{"compound": "rhombohedral AgLaO2", "space_group": "R-3m, #166", "method": "r2SCAN", "unit-cell parameter a [angstrom]": 3.814, "unit-cell edge length c [angstrom]": 18.45, "density [g/cm³]": 5.973, "average nearest-neighbor distance ⟨d_NN⟩ [angstrom]": 2.137, "average distance from La to its 6 nearest neighbors [angstrom]": 2.434}